Calculated properties

At the HSE06 on r2SCAN geometries level, an O atom (neighbours Ga at 1.88 Å (which has 4 O), In at 2.12 Å (5 O), In at 2.20 Å (5 O), In at 2.51 Å (5 O); 2.2 Å from the defect) at an O vacancy holding one H (charge +1; as H on metal; the missing O was bonded to 2 In and 1 Ga; nearest metals Ga at 1.8 Å, In at 2.3 Å, In at 2.4 Å, Ga at 3.3 Å and Zn at 3.4 Å) in low-density a-InGaZnO4 (ρ = 4.75 g/cm³) (remark: such values missed their lab check; a learned potential made the glass) shows a ¹⁷O C_Q of 2.98 MHz and an asymmetry η_Q of the quadrupole coupling tensor of 0.29.